DFT results

Task: estimate the HISS result for regular Si–O bond near the interface between amorphous SiO2 and amorphous Y2O3 on top of it (0.7 Å into the amorphous SiO2 from interface 1, total charge 0, reaction: among the atoms of Si-O + a free H atom, a step that breaks Y-O, Y-O and Si-O and forms Y-O, Y-O, Y-O and O-H) (remark: one path at one site in one model; an end point may not be fully relaxed; may include a change elsewhere in the stack; not checked against measurements).
Answer: energy of the initial state relative to the neutral site alone and an isolated H atom 0.26 eV and E_final (ref. neutral site + isolated H atom) -0.32 eV